Relaxed structures from a DFT study of these cases:
- interstitial P in TiSi2 (Cmcm)
- a neutral Si vacancy in TiSi2 (Cmcm); the lowest of the inequivalent Si sites
- P trapped at a vacancy of Si in TiSi2 (Cmcm); the lowest of the inequivalent Si sites
- a neutral Ti vacancy in TiSi2 (Cmcm)
- P trapped at a vacancy of Ti in TiSi2 (Cmcm)
- P migration by the interstitial mechanism in TiSi2 (Cmcm); at rest P takes a site of Si and pushes that atom out

They can include metastable forms, forms that only their symmetry keeps from distorting, and reference structures, such as a clean host or a free molecule. Many lattices were held, and may come from another functional. Learned potentials proposed many of the starting structures, and made any amorphous part.

A supercell (1 P, 80 Si and 39 Ti atoms), relaxed in r2SCAN:
120
Lattice="-8.8213 6.7651 -7.1319 -8.8213 6.7651 7.1319 8.8213 6.7651 -7.1319" pbc="T T T"
Si -1.767 12.755 -11.593
Si -5.293 10.14 -9.814
Si -1.769 10.138 -9.807
Si 1.725 10.144 -9.801
Ti -3.525 12.129 -9.812
Ti -0.035 12.143 -9.791
Si -5.293 14.312 -9.804
Si -1.769 14.325 -9.805
Ti -5.293 8.163 -8.017
Ti -1.772 8.162 -8.02
Ti 1.771 8.173 -8.032
Ti 5.287 8.173 -8.032
Si -7.054 10.154 -8.023
Si -3.532 10.154 -8.023
Si -0.016 10.159 -8.014
Si 3.529 10.205 -8.017
Si -5.293 12.717 -8.036
Si -1.765 12.75 -8.021
Ti -7.057 14.923 -8.028
Ti -3.528 14.923 -8.028
Si -5.293 16.904 -8.032
Si -7.102 16.895 -6.266
Si -7.058 7.567 -6.235
Si -3.528 7.567 -6.235
Si 0.004 7.566 -6.246
Si 3.529 7.569 -6.243
Si 7.053 7.565 -6.246
Si 1.763 10.141 -6.235
Si -8.821 10.152 -6.239
Si -5.293 10.156 -6.234
Si -1.764 10.151 -6.239
Ti -7.061 12.143 -6.243
Ti -3.525 12.143 -6.243
Ti 0.005 12.144 -6.247
Si -8.832 14.32 -6.242
Si -5.293 14.266 -6.245
Si -1.753 14.32 -6.242
Ti -8.813 18.902 -6.228
Si -5.293 16.633 -4.669
Si 0.003 5.99 -4.461
Si 3.529 5.981 -4.462
Ti -8.841 8.191 -4.454
Ti -5.293 8.222 -4.482
Ti -1.745 8.191 -4.454
Ti 1.765 8.163 -4.453
Ti 5.292 8.163 -4.453
Si 3.529 10.145 -4.457
Si -10.59 10.16 -4.46
Si -7.063 10.168 -4.454
Si -3.523 10.168 -4.454
Si 0.005 10.159 -4.46
Si -8.836 12.737 -4.458
Si -5.293 12.704 -4.452
Si -1.749 12.737 -4.458
Ti -10.596 14.921 -4.461
Ti -7.09 14.883 -4.462
Ti -3.495 14.883 -4.462
Si -8.827 16.921 -4.452
Si -7.066 6.046 -4.418
Si -3.52 6.046 -4.418
P -5.293 4.871 -3.366
Si -3.489 3.379 -2.669
Si 0.005 3.373 -2.676
Ti -1.73 5.378 -2.659
Ti 1.761 5.364 -2.68
Si -7.055 7.565 -2.653
Si -3.531 7.565 -2.653
Si 0.005 7.56 -2.673
Si -12.351 10.147 -2.674
Si 1.766 10.146 -2.674
Si -8.824 10.159 -2.677
Si -5.293 10.157 -2.671
Si -1.762 10.159 -2.677
Ti -14.114 12.132 -2.671
Ti -10.595 12.143 -2.666
Ti -7.062 12.145 -2.67
Ti -3.523 12.145 -2.67
Ti 0.009 12.142 -2.666
Si -12.356 14.319 -2.677
Si -8.836 14.318 -2.668
Si -5.293 14.3 -2.682
Si -1.749 14.318 -2.668
Si -6.977 5.914 -0.96
Si -3.609 5.914 -0.96
Ti 0.008 1.397 -0.888
Si -1.748 3.394 -0.882
Si 0.001 5.985 -0.889
Ti -8.835 8.178 -0.895
Ti -5.293 8.167 -0.886
Ti -1.751 8.178 -0.895
Si -10.572 10.156 -0.903
Si -7.061 10.156 -0.894
Si -3.525 10.156 -0.894
Si -0.014 10.156 -0.903
Si -15.871 12.749 -0.88
Si -12.357 12.749 -0.88
Si -8.827 12.743 -0.887
Si -5.293 12.741 -0.888
Si -1.759 12.743 -0.887
Si -3.527 3.376 0.896
Ti -5.293 5.36 0.895
Ti -1.769 5.379 0.885
Si -7.064 7.501 0.86
Si -3.521 7.502 0.86
Si -12.305 10.13 0.866
Si -8.819 10.144 0.893
Si -5.293 10.14 0.884
Si -1.766 10.144 0.893
Ti -14.114 12.098 0.928
Ti -10.594 12.137 0.903
Ti -7.057 12.138 0.892
Ti -3.528 12.138 0.892
Si -7.057 5.979 2.676
Si -3.529 5.979 2.676
Ti -8.811 8.156 2.671
Ti -5.293 8.151 2.657
Si -7.054 10.147 2.667
Si -3.531 10.147 2.667
Si -10.58 10.156 2.679
Si -7.051 7.554 4.455

A supercell (1 P, 80 Si and 39 Ti atoms), relaxed in r2SCAN:
120
Lattice="-8.8213 6.7651 -7.1319 -8.8213 6.7651 7.1319 8.8213 6.7651 -7.1319" pbc="T T T"
Si -1.747 12.74 -11.585
Si -5.295 10.148 -9.806
Si -1.758 10.146 -9.806
Si 1.758 10.166 -9.806
Ti -3.521 12.135 -9.806
Ti 0.03 12.129 -9.806
Si -5.292 14.313 -9.806
Si -1.752 14.321 -9.806
Ti 5.296 8.135 -7.993
Ti -5.301 8.166 -8.024
Ti -1.762 8.166 -8.03
Ti 1.767 8.163 -8.024
Si -7.059 10.154 -8.021
Si -3.53 10.156 -8.026
Si -0.002 10.152 -8.021
Si 3.507 10.172 -7.979
Si -5.296 12.735 -8.027
Si -1.747 12.74 -8.027
Ti -7.067 14.917 -8.034
Ti -3.526 14.921 -8.028
Si -5.294 16.9 -8.03
Si -3.525 7.585 -6.27
Si -5.304 14.32 -6.251
Si -7.069 16.905 -6.265
Si -7.069 7.507 -6.223
Si 0 7.558 -6.242
Si 3.518 7.555 -6.229
Si 7.069 7.553 -6.232
Si -8.811 10.146 -6.223
Si -1.764 10.148 -6.247
Si 1.752 10.14 -6.215
Si -5.295 10.151 -6.24
Ti -7.064 12.139 -6.242
Ti -3.527 12.142 -6.25
Ti 0.006 12.139 -6.241
Si -8.821 14.323 -6.238
Si -1.753 14.318 -6.248
Ti -8.815 18.904 -6.238
Si -0.019 5.977 -4.457
Si 3.525 5.97 -4.453
Ti -5.292 8.185 -4.488
Ti -1.763 8.177 -4.462
Ti 5.295 8.155 -4.452
Si -10.584 10.149 -4.457
Si -0.005 10.149 -4.455
Si -3.526 10.167 -4.461
Si -8.828 12.744 -4.459
Si -5.296 12.738 -4.462
Si -1.76 12.727 -4.468
Ti -10.584 14.931 -4.45
Ti -7.055 14.928 -4.457
Ti -3.526 14.901 -4.487
Si -8.824 16.917 -4.459
Si -5.315 16.936 -4.501
Si -6.951 5.901 -4.425
Si -3.611 6.075 -4.447
Ti -8.816 8.165 -4.446
Ti 1.754 8.152 -4.446
Si 3.527 10.135 -4.45
Si -7.057 10.156 -4.449
Si -3.317 3.127 -2.674
Si 0.006 3.373 -2.674
P -4.619 4.895 -2.674
Ti -1.789 5.347 -2.674
Ti 1.752 5.367 -2.674
Si -7.008 7.477 -2.674
Si -0.013 7.547 -2.674
Si -3.536 7.701 -2.675
Si -12.348 10.142 -2.674
Si -8.819 10.147 -2.674
Si 1.758 10.139 -2.674
Si -5.292 10.154 -2.674
Si -1.764 10.154 -2.674
Ti -14.119 12.129 -2.674
Ti -10.584 12.138 -2.674
Ti -7.06 12.143 -2.674
Ti -3.529 12.136 -2.674
Ti -0.003 12.134 -2.674
Si -12.354 14.331 -2.674
Si -8.816 14.328 -2.674
Si -5.295 14.308 -2.674
Si -1.756 14.276 -2.674
Ti 0.002 1.395 -0.887
Si -6.951 5.902 -0.923
Si -0.019 5.977 -0.891
Si -3.61 6.076 -0.901
Ti -8.816 8.165 -0.903
Ti -5.292 8.185 -0.86
Ti -1.763 8.177 -0.886
Si -10.584 10.149 -0.892
Si -0.005 10.149 -0.893
Si -7.057 10.156 -0.9
Si -3.526 10.167 -0.887
Si -15.888 12.747 -0.906
Si -8.828 12.744 -0.889
Si -5.296 12.738 -0.886
Si -1.76 12.727 -0.88
Si -12.345 12.752 -0.901
Si -1.741 3.381 -0.847
Ti -14.125 12.136 0.831
Si -3.534 3.386 0.9
Ti -1.782 5.379 0.881
Si -7.069 7.507 0.875
Si -3.525 7.585 0.921
Si -8.811 10.146 0.875
Si -1.764 10.148 0.899
Si -12.355 10.151 0.884
Si -5.295 10.151 0.892
Ti -10.603 12.144 0.903
Ti -7.064 12.139 0.894
Ti -3.527 12.142 0.902
Ti -5.304 5.371 0.953
Si -10.562 10.146 2.631
Si -7.067 5.982 2.689
Si -3.524 5.987 2.685
Ti -8.82 8.161 2.671
Ti -5.301 8.166 2.676
Si -7.059 10.154 2.673
Si -3.53 10.155 2.677
Si -7.062 7.564 4.458

A supercell (1 P, 80 Si and 39 Ti atoms), relaxed in r2SCAN:
120
Lattice="-8.8213 6.7651 -7.1319 -8.8213 6.7651 7.1319 8.8213 6.7651 -7.1319" pbc="T T T"
Si -1.756 12.746 -11.585
Si -5.296 10.139 -9.805
Si -1.771 10.131 -9.805
Si 1.744 10.146 -9.805
Ti -3.52 12.127 -9.805
Ti 0 12.13 -9.806
Si -5.293 14.309 -9.806
Si -1.773 14.326 -9.805
Ti 5.307 8.135 -8.007
Ti -5.302 8.158 -8.007
Ti -1.772 8.16 -8.021
Ti 1.765 8.156 -8.021
Si -7.057 10.15 -8.015
Si -3.535 10.149 -8.018
Si -0.01 10.146 -8.022
Si 3.54 10.097 -7.967
Si -5.293 12.732 -8.024
Si -1.756 12.746 -8.026
Ti -7.059 14.923 -8.028
Ti -3.526 14.926 -8.027
Si -5.293 16.905 -8.025
Ti 0.011 12.138 -6.259
Si -7.065 7.498 -6.194
Si 3.529 7.546 -6.234
Si -3.535 7.556 -6.232
Si -0.001 7.561 -6.242
Si 7.073 7.556 -6.229
Si -8.815 10.145 -6.227
Si -5.297 10.143 -6.226
Si -1.764 10.148 -6.242
Si 1.756 10.142 -6.23
Ti -7.06 12.14 -6.239
Ti -3.526 12.137 -6.245
Si -8.822 14.326 -6.237
Si -5.293 14.312 -6.245
Si -1.749 14.321 -6.25
Si -7.065 16.907 -6.249
Ti -8.81 18.903 -6.22
Si -0.008 5.981 -4.459
Si 3.529 5.966 -4.454
Ti -1.755 8.18 -4.458
Ti 1.763 8.158 -4.451
Ti 5.296 8.161 -4.452
Si 3.528 10.14 -4.454
Si -10.581 10.158 -4.451
Si -3.524 10.162 -4.455
Si -0.001 10.156 -4.458
Si -8.829 12.747 -4.458
Si -5.289 12.734 -4.46
Si -1.751 12.735 -4.466
Ti -10.594 14.926 -4.458
Ti -7.056 14.923 -4.458
Ti -3.515 14.901 -4.472
Si -8.831 16.911 -4.457
Si -5.282 16.867 -4.509
Si -6.941 5.861 -4.383
Si -3.58 6.013 -4.427
Ti -8.808 8.181 -4.414
Ti -5.319 8.189 -4.438
Si -7.06 10.178 -4.446
Si -3.431 3.256 -2.673
Si 0.004 3.368 -2.673
Si -5.077 4.98 -2.665
Ti -1.767 5.357 -2.674
Ti 1.757 5.362 -2.673
P -7.067 7.433 -2.674
Si -3.523 7.613 -2.674
Si -0.003 7.552 -2.674
Si -12.35 10.149 -2.674
Si 1.764 10.144 -2.674
Si -8.825 10.184 -2.673
Si -5.294 10.18 -2.673
Si -1.758 10.154 -2.674
Ti -14.117 12.131 -2.674
Ti -10.59 12.148 -2.674
Ti -3.522 12.14 -2.674
Ti 0.006 12.139 -2.674
Ti -7.057 12.166 -2.674
Si -12.362 14.33 -2.674
Si -8.825 14.329 -2.674
Si -5.287 14.306 -2.673
Si -1.748 14.3 -2.674
Si -6.944 5.864 -0.963
Ti 0.009 1.392 -0.878
Si -1.747 3.386 -0.872
Si -3.576 6.016 -0.918
Si -0.008 5.982 -0.888
Ti -8.808 8.182 -0.932
Ti -5.318 8.19 -0.91
Ti -1.755 8.18 -0.89
Si -10.582 10.158 -0.896
Si -7.06 10.179 -0.9
Si -3.524 10.162 -0.892
Si 0 10.156 -0.89
Si -15.881 12.747 -0.89
Si -8.829 12.746 -0.89
Si -5.289 12.733 -0.888
Si -1.751 12.735 -0.881
Si -12.349 12.756 -0.894
Si -7.064 7.5 0.847
Si -3.517 3.378 0.905
Ti -5.286 5.359 0.915
Ti -1.772 5.378 0.887
Si -3.535 7.558 0.886
Si -12.338 10.143 0.88
Si -8.816 10.145 0.88
Si -5.297 10.143 0.879
Si -1.764 10.148 0.895
Ti -14.107 12.124 0.869
Ti -10.593 12.143 0.898
Ti -7.06 12.141 0.892
Ti -3.526 12.137 0.897
Si -7.06 5.982 2.674
Si -3.528 5.991 2.679
Ti -8.813 8.158 2.662
Ti -5.301 8.159 2.66
Si -7.058 10.15 2.668
Si -3.535 10.149 2.67
Si -10.569 10.152 2.657
Si -7.057 7.558 4.458
